crystal & symmetry & system & theory & remark & result & experiment \\
\hline
monoclinic lanthanum copper indium oxide (La$_4$CuInO$_8$) & C2/m, monoclinic & - & revPBE+D3(BJ) & doubtful: the gap is so narrow that the bands may be inverted & electron effective mass 0.50 m0 & - \\
orthorhombic intermetallic AuAgSn$_2$ & Imm2, orthorhombic & - & LDA & - & theoretical density 10.37 g/cm^3; mean nearest-neighbor separation 2.760 angstrom; lattice parameter a 4.267 angstrom; unit cell dimension b 10.96 angstrom; cell parameter along the c axis 7.428 angstrom; mean Ag-site bond distance (CN = 8) 2.803 angstrom & - \\
tetragonal ordered InP$_{0.5}$As$_{0.5}$ & P$\bar{4}$m2, tetragonal & +0.75% biaxial strain parallel to (001) & GGA-PBEsol & - & lowest optical phonon frequency at Γ (imaginary shown as negative) 56.71 cm^-1 & - \\
trigonal GaAlNP & P3m1, trigonal & - & MACE-MPA-0 (machine-learned potential) & - & lowest optical phonon frequency at Γ (imaginary shown as negative) 57.27 cm^-1 & - \\
hcp Nb & - & - & r²SCAN & - & theoretical density 8.339 g/cm^3; mean nearest-neighbor separation 2.854 angstrom; lattice parameter a 2.854 angstrom; cell parameter along the c axis 5.246 angstrom; mean Nb-site bond distance (CN = 12) 2.976 angstrom & Nb (cubic, Im-3m): density 8.57 g/cm³ (298 K) \\
monoclinic gold copper germanide (AuCu$_3$Ge$_4$) & P2/m, monoclinic & constrained to the AuCu$_3$Sn$_4$ lattice & PW91 & - & electronic density of states near the Fermi level (within about 0.2 eV) 0.419 states/eV per atom & - \\
monoclinic TiPt$_3$SSe$_7$ & Pm, monoclinic & under uniaxial strain of +2.4% in the [010] direction & PBE+D3(BJ) & - & electronic density of states near the Fermi level (within about 0.4 eV) 0.272 states/eV per atom; E$_{strain}$ 4.149 meV per atom; axial stress under uniaxial loading (tensile positive) 2.816 GPa & - \\
orthorhombic barium lanthanum silver oxide (Ba$_2$LaAg$_3$O$_7$) & Pmmm, orthorhombic & - & GGA-PBE & - & electronic density of states near the Fermi level (within about 0.4 eV) 0.190 states/eV per atom & - \\
tetragonal strontium zirconium titanium oxide (Sr$_3$ZrTiO$_7$) & I4mm, tetragonal & - & rigid-ion Morse (force field) & - & lowest optical phonon frequency at Γ (imaginary shown as negative) 71.92 cm^-1 & - \\
hcp Al & P63/mmc & +3% shear strain between [1-100] and [11-20] & GGA-PBE & - & E$_{strain}$ 0.869 meV per atom; shear stress σ$_s$ 0.907 GPa & - \\
trigonal InAl$_5$N$_5$Sb & P3m1, trigonal & +2% (0001) biaxial strain, out-of-plane dimension fixed & GGA-PBEsol & - & electronic density of states near the Fermi level (within about 0.4 eV) 0.135 states/eV per atom; E$_{strain}$ 10.80 meV per atom; mean biaxial stress (tension positive) 6.091 GPa & - \\
Pb2HfSnO6 & Amm2 & - & MACE-MPA-0+D3(BJ) (machine-learned potential) & - & lowest optical phonon frequency at Γ (imaginary shown as negative) -80.11 cm^-1 & - \\
hexagonal ordered GdGa$_{1.5}$Al$_{3.5}$ & P6$_3$22, hexagonal & - & PBE+U & - & lattice parameter a 5.474 angstrom; cell parameter along the c axis 17.59 angstrom & - \\
tetragonal magnesium nitride (MgN$_2$) & I4/mmm, tetragonal & - & GGA-PBEsol & - & mean atomic volume 10 Å³/atom & - \\
orthorhombic rubidium manganese telluride (Rb$_2$MnTe$_2$) & Ibam, orthorhombic & under 2 GPa pressure & GGA-PBEsol & doubtful & electron effective mass 4.42 m0 & - \\
Ca2WMoO8 & C2 & +1% biaxial strain in the (010) plane & HSE06@PBE & - & computed energy band gap 5.1 eV & - \\
Sc2ZnSi & P4/mmm & - & SevenNet-l3i5 (machine-learned potential) & - & single-crystal elastic constant C11 88.79 GPa; single-crystal elastic constant C12 106.5 GPa; single-crystal elastic constant C13 74.34 GPa; single-crystal elastic constant C33 107.7 GPa; single-crystal elastic constant C44 41.31 GPa & - \\
CsMgF3 & Pm-3m & -3% uniaxial strain along [111] & GGA-PBEsol & - & computed minimum direct energy gap 6.841 eV & - \\
NbCrSi & P-62m & +1.6% uniaxial strain along [11-20], other dimensions held & GGA-PBE & - & computed energy band gap 0.0 eV & - \\
monoclinic ordered Hf$_{0.5}$Zr$_{0.5}$O$_2$ & Pc, monoclinic & +1% biaxial strain parallel to (010) & GGA-PBEsol & - & lowest optical phonon frequency at Γ (imaginary shown as negative) 99.39 cm^-1; average electronic part of the relative permittivity 5.107; long-wavelength refractive index n$_∞$ averaged over polarisation directions 2.260 & - \\
orthorhombic ordered Ta$_{0.5}$Nb$_{0.5}$Sb & Imm2, orthorhombic & - & GGA-PBE & without LO-TO splitting & highest Γ-point phonon frequency 223 cm^-1 & - \\
trigonal intermetallic FeCoPd & P3m1, trigonal & under uniaxial strain of +2% in the [0001] direction & GGA-PBEsol & - & magnetic moment per atom 1.6 μB per atom & - \\
monoclinic Mo$_4$SSe$_4$Te$_3$ & Pm, monoclinic & - & rVV10 & - & enthalpy of formation -0.5 eV atom⁻¹ & - \\
rhombohedral Ba$_3$AsPO$_8$ & R3m, rhombohedral & under uniaxial strain of +3% in the [0001] direction & PET-OMat-S (machine-learned potential) & - & mean atomic volume 16 Å³/atom & - \\